Computed values

| crystal | case | method | remark | harmonic vibrational frequency [cm-1] |
|---|---|---|---|---|
| α-cristobalite SiO2(101) with 4.9 single silanols per nm² | band of the O-H stretch of hydrogen-bonded OH bonded to Si (one mode per cell) at the reacting site after the step O-SiMe3* + AlMe2(OiPr) → O-AlMe(OiPr)* + SiMe4 (earlier: SiMe3(NMe2) binds at O-H and loses NMe2 as HNMe2), 1.6 nm² cell | rev-vdW-DF2 | such values missed their lab check in r2SCAN+rVV10; the product may have lower forms | 2753 |